First-principles data

With r²SCAN, we obtain for a neutral Y vacancy (next to 1 Ge, 2 P and 3 Te) in Y8GeP3Te4 in R-3m (32-atom cell) a mean outward shift of the defect site's first shell of neighbours of 0.002 Å and a largest shift of a host atom of 0.106 Å.
Calculations on Ge substituting for Ga in AgGaTe2 in I-42d (1 in 8) with DFT-LDA yield a substitution energy of 1.33 eV.
Calculations on a C-on-N substitution (next to 3 Ti and 3 V) in ZrTiVN3 in P3m1 (1 in 12) with r²SCAN yield a density of states within about 0.4 eV of the Fermi level of 0.448 states/eV per atom.
With HSE, we obtain for the (110) surface of Hf5Mn4Ga in P4/mmm (4.5 Å film) a theoretical band gap of 0.00 eV.
With r²SCAN+SOC, we obtain for a Zr-on-Y substitution in YRh2PtB in P2/m (1 in 6) a density of states within about 0.4 eV of the Fermi level of 0.321 states/eV per atom.
With r²SCAN, we obtain for the (110) face of InAl5 in P4/mmm (10.4 Å film) a mean distance to the nearest neighbour of 2.847 Å, a distance between the film's outermost nuclei of 9.703 Å and a shortest distance between two atoms of 2.797 Å.
With r²SCAN, we obtain for FePt2Au in R-3m an energy of formation of -0.16 eV per atom.
With TASK, we obtain for a sheet of ordered GeS1.5Te0.25Se0.25 a theoretical band gap of 0.00 eV.
Calculations on Bi substituting for Se (next to 3 Mo) in NbMoS3Se in Cm (1 in 6) with rVV10 yield a density of states within about 0.4 eV of the Fermi level of 0.475 states/eV per atom and a largest spin moment on one atom of 0.000 μB.
With PET-OMat-S (machine-learned potential), we obtain for a neutral Al vacancy (next to 1 As and 3 Sb) in In2Al2AsSb3 in P3m1 (32-atom cell, from the pure elements) a defect formation energy of 2.43 eV.
With GGA-PBEsol, we obtain for the (100) face of NiAu2CuSn2 in Immm (7.9 Å film) (remark: doubtful) a density of states within about 0.2 eV of the Fermi level of 0.383 states/eV per atom.
Calculations on a neutral H interstitial in RbLi2InCl6 in R-3 (30-atom cell) with GGA-PBEsol yield a net spin moment of the cell of 1 μB and a largest spin moment on one atom of 0.300 μB.